{"compound": "dwornikite (NiSO4·H2O)", "expt.": "density 3.357 g/cm³ (monoclinic, 293 K, X-ray density, powder X-ray diffraction)", "method": "r2SCAN+rVV10", "theoretical density [g/cm3]": 3.44, "energy relative to competing phases [meV per atom]": -33, "E_coh [eV/atom]": 4.34}